Simulation summary

formula; space group; method; rigidity modulus [GPa]; E [GPa]
Ag₂₁Hg₃Si₇BO₃₂; R3; DFT (r2SCAN); 22; 61
Mn₂AlO₆; P4₂/mnm; DFT (r2SCAN); 125; 320
Fe₃Au₂; I4/mmm; DFT (r2SCAN); 44; 121
Cs4Zn5W6O25; R3; DFT (r2SCAN); 8; 20
Sr5LaV2O7N3; P21; DFT (r2SCAN); 50; 122
Ag4CrSn3Te8; R-3m; DFT (r2SCAN); 24; 64
KCdVO₄; Cmcm; DFT (r2SCAN); 30; 79
RhPdBi₆; Pmmn; DFT (r2SCAN); 30; 79
Tl₃CaHgTa₃O₁₄; R-3m; r²SCAN+rVV10; 68; 179
Cu₆SnWSe₈; F-43m; r²SCAN+rVV10; 22; 58
PaPdGa₄Ge; P4/mmm; DFT (r2SCAN); 63; 158
CaLa₄O₂N₃; R-3m; r²SCAN+rVV10; 66; 169
AgPH2S; P21/c; DFT (r2SCAN); 12; 32
Zr₅Ge₃; P6₃/mcm; DFT (r2SCAN); 80; 200
MoTeO₆; P321; r²SCAN+U; 83; 192
Ga2CrTe3; R3m; r²SCAN+D4; 8; 23
Ir₆Pt₂B₈I; C2/m; DFT (r2SCAN); 33; 81
K₁₆Cd₈OTe₁₅; P-1; r²SCAN+rVV10; 7; 18
KV₃O₈; P2₁/m; r²SCAN+rVV10; 22; 55
Li2ZnGeS4; Pmn21; DFT (r2SCAN); 21; 55
TaTe₂; P-1; r²SCAN+D4; 18; 44
TiTa₃Si₂; Cmmm; DFT (r2SCAN); 129; 320
SmAgS₂; Pnma; DFT (r2SCAN); 23; 61
Zn₄GaAlAs₂Se₄; C2; DFT (r2SCAN); 34; 88
Li₃Ti₃Ta₅Ir₈Si₈; Amm2; DFT (r2SCAN); 97; 252
BaRh₈Ga₆Bi₂; P4/nmm; DFT (r2SCAN); 50; 130
CuInSiS₄; I-4; r²SCAN+rVV10; 29; 74
TlSmSe₂; R-3m; DFT (r2SCAN); 24; 61
Au₂As₃; C2/m; DFT (r2SCAN); 24; 64
epsilon-TiO; -; r²SCAN+U; 134; 325
FrAl₂SbTe₂; P-4m2; r²SCAN+D4; 20; 49
Tl₂Ta₂O₇; Imma; DFT (r2SCAN); 87; 223